Q: What does r2SCAN give for Hf$_2$N$_2$O (C2/c)?
A: The unit-cell parameter a is 9.515 angstrom, the unit-cell edge length b is 5.384 angstrom, the lattice parameter c is 5.714 angstrom, the mass density is 10.77 g/cm^3, the average nearest-neighbor distance is 2.077 angstrom and the ∠(a, c) of the conventional cell is 122.3 degrees.

Task: estimate the LDA result for PbZnI$_4$ (R-3m) (remark: without LO-TO splitting).
Answer: ω$_{max}$(Γ) 160 1/cm